At the r2SCAN molecular dynamics level, the recoil ejection of SiHCl from the surface of HCl-modified Si(100) (5.1 HCl nm⁻² added to the bare p(2×2) buckled-dimer surface) (6.046 eV center-of-mass recoil of SiHCl along the outward normal, with its Si atom 1.93 Å below the highest atom and 2 Si-Si bonds to the substrate, cell area 1.18 nm², T = 0 K, one trajectory) shows a ΔE_pot at 13.68 fs of 0.91 eV, a ΔE_pot at 26.87 fs of 2.16 eV, a ΔE_pot at 44.47 fs of 3.57 eV, a ΔE_pot at 75.27 fs of 4.98 eV, a ΔE_pot at 138.68 fs of 4.83 eV and a ΔE_pot at 217.17 fs of 4.89 eV.